With r²SCAN, we obtain for an interstitial hydrogen atom in orthorhombic NiSi [Pnma] (MnP prototype, 96 atoms in the defect-free supercell) (remark: not checked against measurements) a site preference energy (by which it's more stable than H off-centre on a vacant Ni site, in the Si-rich limit) of 0.86 eV and a site preference energy (by which it's more stable than H off-centre on a vacant Si site, in the Si-rich limit) of 0.28 eV.